[r²SCAN+rVV10] orthorhombic GdZnSi3 (gadolinium zinc silicide) (Cmmm, no. 65), (151) surface plane (remark: perhaps lowered by a distortion): surface energy γ = 0.7 J/m2
[r2SCAN] hexagonal AlSe (aluminum monoselenide) (P63/mmc, no. 194): total magnetic moment per atom = 0.0 μB per atom
[Boltzmann equation in r²SCAN, with Mg's mass set to 112.4] tetragonal ordered Mg0.2Cd0.8O (I-4, no. 82), temperature: 300, mass of: Mg, mass: 112.4: r2SCAN Boltzmann-transport lattice thermal conductivity κ_lat at room temperature, averaged over x, y and z, with the mass of one element artificially changed = 9.89 W/m·K, largest principal value of the r2SCAN BTE lattice thermal conductivity tensor at room temperature with the mass of one element artificially altered = 10.44 W/m·K, lattice thermal conductivity along the least conductive direction at room temperature (BTE, r2SCAN, one element's atomic mass modified) = 8.78 W/m·K, lattice thermal conductivity anisotropy κ_max/κ_min at room temperature with one element's mass changed (BTE, r2SCAN) = 1.19, direction-averaged κL at room temperature without isotope scattering (r2SCAN phonon BTE, modified atomic mass for one element) = 10.15 W/m·K, mean relative phonon linewidth at room temperature (BTE, r2SCAN, one element's mass changed) = 1.10 %
[HSE06] orthorhombic ordered InAs0.25P0.75 (Amm2, no. 38): calculated direct band gap = 1.05 eV, ρ_calc = 4.94 g cm⁻³, decomposition energy (negative if stable) = 6 meV per atom
[r2SCAN] monoclinic Zr-Cu compound Zr2Cu7 (C2/m, no. 12): atomic volume = 14 A^3/atom
[r2SCAN] tetragonal Ca-Ni-In compound CaNi4In6 (I-42m, no. 121): atomic volume = 19 A^3/atom
[r²SCAN+rVV10] hexagonal Sc6NiTe2 (scandium nickel telluride) (P-62m, no. 189): atomic volume = 21 A^3/atom
[r2SCAN] monoclinic Nb2S (niobium sulfide) (C2/m, no. 12): total magnetic moment per atom = 0.0 μB per atom